Simulation summary

RbKP₆ [P4/mcc] / PET-MAD-S 1.6 (machine-learned potential) / polycrystalline shear wave velocity 1.769 km/s / Debye temperature Θ_D from the average sound velocity 182.2 K
Ni₇Au₂ [P6̄2m] / DFT (PBEsol) / polycrystalline shear wave velocity 1.463 km/s / Debye temperature Θ_D from the average sound velocity 215.2 K
SrAg2GeS3Se [P21] / PET-MAD-S 1.6 (machine-learned potential) / polycrystalline shear wave velocity 1.827 km/s / Debye temperature Θ_D from the average sound velocity 213.0 K
Co₃Ni₅ [I4̄m2], at the lattice parameters of Rh₃Ni₅ / DFT (PBEsol) / polycrystalline shear wave velocity 3.071 km/s / Debye temperature Θ_D from the average sound velocity 447.1 K
Mg₂ZnHgTe₄ [Amm2] / PET-MAD-S 1.6 (machine-learned potential) / polycrystalline shear wave velocity 1.716 km/s / Debye temperature Θ_D from the average sound velocity 178.9 K
Fe₄ZnGaN₂ [P6̄m2] / DFT (PBEsol) (remark: doubtful: it relaxed to a cell whose proportions differ from the given one's by over 8%) / polycrystalline shear wave velocity 3.249 km/s / Debye temperature Θ_D from the average sound velocity 498.0 K
MgAg2GeSe4 [P1] / PET-MAD-S 1.6 (machine-learned potential) / polycrystalline shear wave velocity 1.626 km/s / Debye temperature Θ_D from the average sound velocity 184.4 K
InAl3STe5 [Cm] / rVV10 / polycrystalline shear wave velocity 1.734 km/s / Debye temperature Θ_D from the average sound velocity 182.5 K
CoLa2MnO6 [R-3] / DFT (PBEsol) / polycrystalline shear wave velocity 2.657 km/s / Debye temperature Θ_D from the average sound velocity 397.6 K
MgMn₂NbO₆ [P1] / HSE12 / polycrystalline shear wave velocity 3.712 km/s / Debye temperature Θ_D from the average sound velocity 557.4 K
TiMnIrCu [P4₂/mmc] / r2SCAN meta-GGA (remark: doubtful) / polycrystalline shear wave velocity 2.678 km/s / Debye temperature Θ_D from the average sound velocity 372.1 K
CuZrF₆ [P2₁/c] / SevenNet-l3i5 (machine-learned potential) / polycrystalline shear wave velocity 1.901 km/s / Debye temperature Θ_D from the average sound velocity 255.1 K
Al₂SiO₅ [Cmcm] / HISS / polycrystalline shear wave velocity 6.029 km/s / Debye temperature Θ_D from the average sound velocity 958.9 K; vs experiment: Al2SiO5 (andalusite, Pnnm): transverse speed of sound 5.572 km/s (single crystal, Reuss average of single-crystal stiffnesses, Brillouin scattering); Al2SiO5 (sillimanite, Pnma): Debye temperature 772 K (from elastic constants)
CuGa₂Te₄ [Aem2] / MACE-MPA-0 (machine-learned potential) / polycrystalline shear wave velocity 1.572 km/s / Debye temperature Θ_D from the average sound velocity 167.2 K
UCo2Ni2In [Pm] / SevenNet-0 (machine-learned potential) / polycrystalline shear wave velocity 1.508 km/s / Debye temperature Θ_D from the average sound velocity 210.9 K
Lu2Ni2O7 [Fd-3m] / HSE06 hybrid DFT / polycrystalline shear wave velocity 3.956 km/s / Debye temperature Θ_D from the average sound velocity 601.3 K